Computed values

Compound & Symmetry & Case & Method & Result \\
\hline
Mo4GeC2P & P-6m2 & - & rVV10 & volume 13 Å³ per atom \\
Hf4FeCuP2 & Pm & +3% uniaxial strain along [001] & AM05 & calculated band gap 0.0 eV \\
In2Al4As5Sb & P3m1 & at 4 GPa & HSE06 & volume 24 Å³ per atom \\
PtIrNi2Al4 & Pmm2 & - & r²SCAN & volume 13 Å³ per atom \\
NaCN & #9 & external pressure of 0.5 GPa & LDA & hole mass (harmonic mean over directions) 2.646 m_e \\
InAs & Cmcm & - & r²SCAN & density of states within about 0.4 eV of the Fermi level 0.361 states/eV per atom \\
NaHg2LaP2 & #164 & - & LDA & density of states within about 0.2 eV of the Fermi level 0.313 states/eV per atom \\
TaP & P63/mmc & - & PET-OMAD-S (machine-learned potential) & volume 19 Å³ per atom \\